We ran HSE06 hybrid DFT on tetragonal Ag₂HgSiSe₄ in I4̄, tetragonal and found that its calculated direct band gap is 1.40 eV, its ρ is 6.05 g/cm³ and its formation energy ΔEcp relative to the most competing phases is -5 meV per atom.